With r²SCAN+rVV10, we obtain for rhombohedral YAu3S3 (space group #148) an energy of formation of -0.71 eV/atom.
With DFT-r2SCAN, we obtain for SrCrTiO6 (space group I4/mmm) a density of 4.36 g/cm³, an energy above competing phases of 321 meV/atom, a cohesive energy of 5.49 eV/atom and a states at Fermi level of 0.18 per eV per atom.
With DFT-r2SCAN, we obtain for monoclinic Ba3Ca5Si4 (space group #6) a net moment of 0.00 μB/atom.
With r²SCANh, we obtain for cubic Sr27Se20S6 (space group #225) a computed least direct gap of 0.73 eV, a density of 4.23 g/cm³ and an energy above competing phases of 14 meV/atom.
Calculations on monoclinic CoAl2S4 (space group #11) with r²SCAN+rVV10 yield a volume of 19.3 Å³/atom.
Calculations on monoclinic CoRuO2(BO3) (space group #9) with r²SCAN+U yield a computed least direct gap of 0.95 eV.
With DFT-HSE06, we obtain for monoclinic Ru2O5 (space group #15) a computed band gap of 1.10 eV.
Calculations on tetragonal Mn4Ge (space group #87) with DFT-r2SCAN yield an energy of formation of -0.13 eV/atom.
Calculations on Co2B2O3Se3 (space group P-3c1) with r²SCAN+rVV10 yield a largest atomic moment of 1.89 μB, a magnetisation of 0.00 T, a size of the spin polarisation at Fermi level of 0.00 % and a lead of parallel spins over the best other order of -74 meV per magnetic atom.
With DFT-r2SCAN, we obtain for orthorhombic CoRh2 (space group #71) a density of 11.10 g/cm³, an energy above competing phases of 81 meV/atom, a cohesive energy of 5.14 eV/atom and a states at Fermi level of 1.16 per eV per atom.
With r²SCAN+rVV10, we obtain for YSe2F (space group P21/m) a density of 4.87 g/cm³ and a cohesive energy of 4.93 eV/atom.
Calculations on tetragonal Be2B (space group #140) with DFT-r2SCAN yield a net moment of 0.00 μB/atom.
Calculations on ThNi2 (space group P6/mmm) (compare: structure) with RPBE against the same structure yield an energy in RPBE above the lower structure in its try's report of 18 meV per atom.
With DFT-r2SCAN, we obtain for triclinic ErFeZn2 (space group #1) (remark: 4f moments left out) a largest atomic moment of 2.87 μB, a magnetisation of 0.45 T and a size of the spin polarisation at Fermi level of 19 %.
With r²SCANh, we obtain for cubic Mg4Ga6Te13 (space group #217) a computed least direct gap of 1.42 eV, a computed band gap with spin-orbit coupling of 1.41 eV, a density of 4.24 g/cm³ and an energy above competing phases of 152 meV/atom.
Calculations on Pd2TiO6 (space group P2/m) with r²SCANh yield a volume of 10.3 Å³/atom.
With DFT-r2SCAN, we obtain for orthorhombic V3AlN (space group #63) (remark: the magnetic order is undecided) a largest atomic moment of 0.35 μB, a magnetisation of 0.00 T, a size of the spin polarisation at Fermi level of 0.00 % and a lead of parallel spins over the best other order of -3 meV per magnetic atom.
With the RPA on formation and cohesion (on r²SCAN's orbitals), we obtain for Pd7Ge (space group Fm-3m) a cohesive energy by the RPA of 3.82 eV per atom and a formation energy by the RPA of -0.21 eV per atom.
Calculations on monoclinic Ru2IrO5 (space group #12) with DFT-r2SCAN yield an energy of formation of -0.99 eV/atom.
With r²SCAN+rVV10, we obtain for a (113)-oriented orthorhombic KNaMn4As2Te2 surface (space group #38) a surface energy of 0.55 J/m2.
With DFT-r2SCAN, we obtain for a (112)-oriented tetragonal CsTiS2 surface (space group #119) (remark: may be polar) a surface energy of 0.27 J/m2.
Calculations on rhombohedral Ba3SrO3 (space group #160) with DFT-r2SCAN yield an energy of formation of -2.34 eV/atom.
Calculations on La2PtO5 (space group C2/m) with DFT-r2SCAN yield an energy of formation of -2.63 eV/atom.
With DFT-HSE06, we obtain for orthorhombic AlSi2C2N (space group #36) a computed least direct gap of 4.33 eV.
With r²SCAN+U+rVV10, we obtain for tetragonal TaVI6 (space group #84) a largest atomic moment of 2.58 μB, a magnetisation of 0.08 T and a lead of parallel spins over the best other order of 2.8 meV per magnetic atom.
With DFT-r2SCAN, we obtain for monoclinic Mn2CoSi3 (space group #4) (remark: the magnetic order is undecided) a net moment of 0.68 μB/atom.
Calculations on YReFe (space group Imma) with DFT-r2SCAN yield a computed band gap of 0.00 eV.
With DFT-r2SCAN, we obtain for monoclinic Sc2MoO6 (space group #15) (non-spin-polarized) a volume of 11.1 Å³/atom.
With LAK, we obtain for hexagonal Be3ScN3 (space group #194) a density of 3.29 g/cm³.
With PBEsol+DMFT at 600 K with a fixed double counting, paramagnetic, we obtain for tetragonal ErCoGe (space group #129) (double counting: fixed, bands: pbesol, kelvin: 600) (remark: 4f levels left out; 4f moments left out) a paramagnet's gap by DMFT of 0.0 eV, a mass enhancement by DMFT of 1.80, an electronic heat capacity coefficient γ by DMFT, per formula unit of 14.1 mJ/(mol K²), a paramagnet's largest lasting local moment along one axis by DMFT of 0.50 μB and a largest instantaneous local moment along one axis by DMFT of 1.47 μB.
With DFT-r2SCAN, we obtain for orthorhombic RuNb2O6 (space group #60) an energy of formation of -2.42 eV/atom.
Calculations on tetragonal MnRhAl2 (space group #139) with DFT-PBEsol yield a computed band gap of 0.00 eV.